Computed values

1. pristine Mo(110), reaction [O]* + MoCl5 → Cl* + [O]MoCl4* at a full inhibitor layer of pivalic acid (bound by tBuCOOH → C5H9O* + O* + ½ H2; 2.6 per nm²), A = 1.54 nm² per cell: rev-vdW-DF2//r2SCAN+rVV10 (remark: not checked against measurements; other bonds change too) ΔE, separated reactants → adsorbed products -1.23 eV, overall reaction energy, separated reactants to separated products 0.03 eV
2. pristine Ru(0001), reaction HfCp(NMe2)3 → Hf(C5H5)(NMe2)2* + NMe2* (HfCp(NMe2)3 = (cyclopentadienyl)tris(dimethylamido)hafnium) at a full inhibitor layer of ethanol (bound by EtOH → C2H5O* + ½ H2; 5.7 per nm²), less one molecule per cell,, A = 1.57 nm² per cell: rev-vdW-DF2//r2SCAN+rVV10 (remark: not checked against measurements; a product has no bond to the surface, and might desorb; the inhibitors move aside, over an unknown barrier) ΔE, separated reactants → adsorbed products -0.83 eV